{"formula": "α-cristobalite SiO2(101) surface with 4.9 single silanol groups per nm²", "case": "band of the Hf-O stretch of OH bonded to Hf (mixed with the bend of OH bonded to Hf and Si; the 2nd highest in wavenumber of 3 such; one mode per cell) at the reacting site after the step O-Hf(C5H5)(OH)2* + H2O → O-Hf(OH)3* + CpH (earlier: HfCp(NMe2)3 binds at O-H and loses NMe2 as HNMe2, then H2O replaces the grafted group's NMe2 with OH, releasing HNMe2 (twice)), 1.6 nm² cell", "xc": "rev-vdW-DF2", "remark": "not checked against measurements; the product may have lower forms; less sure, as it couples to atoms that were held", "infrared intensity I_⊥ (per cell, field perpendicular to the surface plane) [km/mol]": 5.2}